Simulation summary

Task: estimate the HSE06 on r²SCAN geometries result for a Zn atom (bonded to 4 O; 2.53 Å from the defect) at interstitial H (charge +1; as a hydroxyl; nearest metals Zn at 2.2 Å, Zn at 2.5 Å, Ga at 2.7 Å, Zn at 2.7 Å and Ga at 2.8 Å) in amorphous ternary oxide containing gallium and zinc in a mole ratio of 1 to 1 (remark: such values missed their lab check; a learned potential made the glass; includes a lasting rearrangement of the glass).
Answer: QCC C_Q for Zn-67 24.3 MHz

Q: What does HSE06 on r²SCAN geometries give for a Zn atom (bonded to 4 O at 1.93 to 2.04 Å) in amorphous In-Ga-Zn oxide (In:Ga:Zn = 5:1:3) (defect-free, quenched sample 6) (remark: such values missed their lab check; a learned potential made the glass)?
A: The QCC C_Q for Zn-67 is 20.6 MHz.